Computed values

According to HSE06, an As dangling bond (backed by two Ga and one In) near the interface of Al2O3 on In0.5Ga0.5As(110) (1.0 Å into the In0.5Ga0.5As from interface 2, the lower (110) face of In0.5Ga0.5As against Al2O3) (remark: one site in one model; one charge is only metastable; this method failed its lab check on Si and SiC) has a thermodynamic charge transition level ε(0/-1) referenced to the In0.5Ga0.5As valence band maximum of -0.12 eV.